First-principles data

Crystal, Symmetry, System, Functional, Remark, Result
monoclinic Mg5PRh6, #12, "Ni_{Rh} defect (13-fold site), 1/12 substitution", DFT (PBEsol), -, substitution energy E_sub 0.5 eV
monoclinic ordered Zr0.5Ti0.5Se2, #10, -, HSE12, -, "near-Fermi-level density of states (DOS, window half-width ≈ 0.4 eV) 0.023 states/eV per atom"
delta-Pd2Al3, P-3m1, "Hf substituting for Al (6-fold site), 1 in 27", DFT (r2SCAN), -, lattice parameter a 4.245 angstrom; lattice constant c 5.163 angstrom; average distance from the dopant site to its 6 nearest neighbors 2.652 angstrom; change in average atomic volume 1.320 %
monoclinic Cs2Se4Sn2Sr(010) surface, #12, 4.2 Å slab, hybrid DFT (HSE06), "doubtful: the cells may differ in a second way, such as a distortion that only some of them made, so their differences needn't come from the stated change", surface energy per unit area 0.2 J m⁻²